Calculated properties

Calculations on a thin (100)-oriented layer of AgBa<sub>2</sub> (~12 Å thick, outermost Ag replaced by Cd) with HSE06 hybrid DFT yield a calculated band-gap energy of 0.00 eV.
Calculations on hexagonal AlAg<sub>3</sub> (11-20) in P-6m2 (7.2-Å-thick slab) with r2SCAN meta-GGA yield a calculated band-gap energy of 0.00 eV.
Calculations on trigonal Al<sub>2</sub>InPSb<sub>2</sub> (11-20) in P3m1 (4.3-Å-thick slab) with HSE06 hybrid DFT yield a calculated band-gap energy of 2.25 eV.
With HSE06 hybrid DFT, we obtain for a thin (101)-oriented layer of Al<sub>5</sub>Co<sub>4</sub>Ru (film thickness ~11 Å, {510}-oriented with respect to the parent cubic axes, Ge in place of the outermost Al) a calculated band-gap energy of 0.00 eV.
Calculations on Ba3TiAl2O9 in P-3m1 with MS2 yield a calculated band-gap energy of 0.00 eV.
With HSE06 hybrid DFT, we obtain for monoclinic Al<sub>3</sub>In<sub>2</sub>N<sub>5</sub> (100) in C2 (7.3-Å-thick slab) a calculated band-gap energy of 1.46 eV.
With DFT-LDA, we obtain for tetragonal AlAsS<sub>4</sub> in I-4 (remark: doubtful: it relaxed to a cell whose proportions differ from the given one's by over 8%) a calculated band-gap energy of 1.08 eV.
Calculations on the (11-20) surface of AgAuAl2O4 in P-6m2 (4.3 Å film) with HSE12s yield a calculated band-gap energy of 1.82 eV.